DFT results

| Crystal | Space group | Theory | Result |
|---|---|---|---|
| RbAuF₆ | R3̄m | r2SCAN | electron band mass 4.90 m_0 |
| Ba₆AgP₂ | P3̄1m | r2SCAN+rVV10 | plasma energy 1.23 eV; Fermi velocity v_F (rms) 2.20 ×10⁵ m/s; ρ_0λ product 76.9 ×10⁻¹⁶ Ω m²; minimum plasma frequency 1.21 eV; ħω_p (max) 1.24 eV; ρ_0λ along the best axis 73.5 ×10⁻¹⁶ Ω m² |
| LaY3Ni8 | R3m | r2SCAN | ε′(633 nm) -0.90; imaginary part of the dielectric function at 633 nm 26 |
| CdZr₂TeO₈ | Cmmm | r2SCAN shifted to the HSE06 gap | optical absorption edge at 1 μm⁻¹ (direct transitions only) 4.66 eV; computed absorption threshold measured from the band-gap energy 0.86 eV; optical absorption edge at 10 μm⁻¹ (direct transitions only) 5.07 eV; α at 589 nm (direct transitions only) 0.00 per μm; theoretical maximum power conversion efficiency of a 0.5 μm thick solar cell from direct absorption 0.0 % |
| Ta₃C₂ | R3̄m | r2SCAN | unscreened plasma energy of the conduction electrons 5.31 eV; minimum Drude plasma frequency over polarization directions 4.57 eV; lowest volume plasmon energy E_p 22.83 eV; percentage of solar radiation absorbed by an opaque slab 42 %; luminous transmittance T_lum for a 10 nm thin film 22 %; hyperbolic bandwidth 0.00 eV |
| NpS₂Cl₂ | C2/m | r2SCAN+rVV10 shifted to the HSE06 gap | computed absorption threshold measured from the band-gap energy 0.03 eV; optical absorption edge at 10 μm⁻¹ (direct transitions only) 2.10 eV; α at 589 nm (direct transitions only) 10 per μm; theoretical maximum power conversion efficiency of a 0.5 μm thick solar cell from direct absorption 23.0 % |
| FePd₂Pt₂ | I4/mmm | r2SCAN + spin-orbit coupling | MCA constant 7.11 MJ/m³; magnetic anisotropy energy (MAE) 3.2 meV per magnetic atom |
| C24H28N2 | P-1 | HSE06 | computed minimum direct band gap 2.52 eV; computed band-gap energy (incl. SOC) 2.33 eV |